Simulation summary

- Hf2VSe6 [C2/m], sheet, 1 layer: PBE+D3(BJ) density of states N(E) averaged over approximately E_F ± 0.2 eV 0.500 states/eV per atom, spin polarization near the Fermi level 81.82 %, maximum local spin moment 1.220 μB
- tetragonal Zr2Ir intermetallic [I4/mcm, #140], (1 0 1) slab, film 6.4 angstroms in thickness: LDA density of states N(E) averaged over approximately E_F ± 0.2 eV 1.211 states/eV per atom